Simulation summary

bare amorphous HfO2, etch step CCl4(g) → CCl3 (near the surface, with no covalent bond to it) + Cl (on 1 Hf), where the CCl3 is held as a cation (CCl4 breaking its C-Cl bond), 1.19 nm² cell / HSE06-D3(BJ)//r2SCAN+rVV10 (remark: not checked against measurements; one patch of a glass that a learned potential made) / reaction barrier with respect to the adsorbed reactant 0.72 eV / transition state energy with respect to the separated reactants -0.25 eV / reverse barrier 0.07 eV / overall energy barrier (largest energy rise from any state to any later state) 0.72 eV
the Cu vacancy on Al/Cu-terminated C2/m CuAl(20-1), ideal cut, cell with β = 125° / DFT-r2SCAN (remark: not checked against measurements; a lower form of the defect may exist; another, rearranged cut of this plane is lower; this ideal face wouldn't be stable in equilibrium) / E_f^eff at 300 °C (relative to stoichiometric bulk) 0.29 eV